pyrostilpnite (Ag3S3Sb) by r2SCAN => distance to the next valence band 0.00 eV
tetragonal BaCs2O12P4 in No. 82 by r2SCAN => mean electron effective mass 0.54 m_e
tetragonal CaCoGe2Pt in No. 119 by r2SCAN => log moment slope with log volume 1.35, hydrostatic bulk modulus 99.6 GPa
orthorhombic AgBaGa2Ge in No. 44 by r2SCAN => field gradient Vzz (Ba) 3.53 ×10²¹ V/m², field gradient's asymmetry (Ba) 0.19, quadrupole coupling size (Ba) 20.1 MHz, highest NQR line (Ba) 10.1 MHz, field gradient Vzz (Ag) -5.23 ×10²¹ V/m², field gradient's asymmetry (Ag) 0.77
monoclinic AuCuSr2 in No. 11 by r2SCAN => theoretical band gap with spin-orbit coupling 0.00 eV
trigonal Al8MgY3 in No. 156 by r2SCAN => plasma frequency 3.54 eV, rms Fermi velocity 4.19 ×10⁵ m/s, resistivity times mean free path 17.7 ×10⁻¹⁶ Ω m², lowest plasma frequency 3.23 eV, highest plasma frequency 4.10 eV, resistivity times mean free path along best axis 13.6 ×10⁻¹⁶ Ω m²
monoclinic GeI2Sr4Te in No. 10 by r2SCAN shifted to the HSE06 gap + spin-orbit coupling => refractive index at long wavelengths 2.68, electronic permittivity 7.19, refractive index at 589 nm 2.64, birefringence at long wavelengths 0.196, birefringence at 589 nm 0.322, onset of direct absorption at 1 per μm 0.65 eV
SrZrSe3 in Pnma by HSE06 => theoretical band gap 0.8 eV
MgCdS2 in C2/m by HSE06 => theoretical band gap 2.0 eV
triclinic C10H26Cl2N6NiO8 in No. 2 by r2SCAN+rVV10 => distance to the next valence band of its spin 0.09 eV, distance to the valence top of the other spin 0.23 eV
trigonal CdTe5Zn4 in No. 156 by r2SCAN+rVV10 => bulk modulus 49 GPa
tetragonal Hf9In2Ti in No. 123 by r2SCAN => width of hyperbolic range 0.00 eV, mean interband ε2 from 800 to 2500 nm 54